Simulation summary

Compound & Symmetry & System & Theory & Remark & Result \\
\hline
Ni₅S & P-1, #2 & lattice fixed to that of Pd₅S & HISS & doubtful: the cells may differ in a second way, such as a distortion that only some of them made, so their differences needn't come from the stated change & density of states within about 0.2 eV of the Fermi level 0.193 states/eV per atom; spin polarisation near the Fermi level -1.92 %; largest spin moment on one atom 0.962 μB \\
YGe₃ & Cmcm, #63 & external pressure of 8 GPa & vdW-DF-cx & - & density of states within about 0.2 eV of the Fermi level 0.290 states/eV per atom \\